With rev-vdW-DF2, we obtain for a free-standing 2D crystal of GeSb₂Se₄ (R3m) (2 layers) an avg. NN distance r_NN of 2.788 Å, a geometric thickness (center to center of the outermost atoms) of 23.54 Å and an average interlayer spacing of 13.08 Å.
With PET-OMat-S (machine-learned potential), we obtain for a (110)-oriented surface of In₂PAs (I-42d) (8.6 Å film) a surface formation energy of 0.5 J m-2.
Calculations on the (010) surface of MgZnO2 (Cm) (8.2 Å film) with GGA-PBEsol yield an ionization potential of 5.7 eV.
With GGA-PBE, we obtain for a (010)-oriented surface of IrMoO₅ (Amm2) (3.9 Å film) an avg. NN distance r_NN of 1.865 Å, a film thickness (nucleus to nucleus) of 3.286 Å and a minimum nearest-neighbour distance of 1.791 Å.
With GGA-PBE, we obtain for a neutral vacancy on the P sublattice (VP) in In₂GaPAs₂ (P3m1) (24-atom cell, from the pure elements) (remark: doubtful) a defect formation energy of 2.3 eV.
Calculations on O on the N site (ON) in LiCa₃MgB₃N₆ (R-3m) (1 in 12) with mBJ (remark: doubtful) yield a calculated widest band gap in the vicinity of the Fermi level of 1.600 eV.
With rev-vdW-DF2, we obtain for TaMoSe2Te2 (P-6m2) a cell length a of 3.462 Å and a c-axis length of 13.57 Å.
With GGA-PBEsol, we obtain for bcc Au (remark: doubtful) a DOS within ~0.4 eV of E_F of 0.246 states/eV per atom.
With LAK, we obtain for cubic AlAs a Γ-point frequency of the computational cell's topmost phonon branch of 392.9 cm-1.
Calculations on a (11-20)-oriented surface of RhCo (P-6m2) (8.0 Å film) with GGA-PBE yield a surface formation energy of 2.3 J m-2.
With GGA-PBE, we obtain for Mg₈LaPr₃ (P-4m2) a magnetization M of 0.6 μB per atom.
With HSE03, we obtain for RbKBrI (P4/mmm) a calculated smallest valence-to-conduction band gap at the same k-point of 4.801 eV.
Calculations on Cd₂MnS₃ (P3m1) with GGA-PBE (remark: not the ground state) yield a cell length a of 4.123 Å and a c-axis length of 10.05 Å.
With GGA-PBE, we obtain for a (0001)-oriented surface of eta-TiNi₃ (14.6 Å film) an avg. NN distance r_NN of 2.488 Å, a film thickness (nucleus to nucleus) of 12.43 Å and a minimum nearest-neighbour distance of 2.443 Å.
Calculations on a (101)-oriented surface of LaFe₂P₂ (I4/mmm) (7.1 Å film) with GGA-PBEsol (remark: doubtful) yield an avg. NN distance r_NN of 2.343 Å, a film thickness (nucleus to nucleus) of 6.045 Å and a minimum nearest-neighbour distance of 2.137 Å.
With r2SCAN meta-GGA, we obtain for a neutral O self-interstitial (Oᵢ) in Hf₂ZrTiO₈ (I-42m) (24-atom cell) a max. displacement of host atoms of 0.760 Å.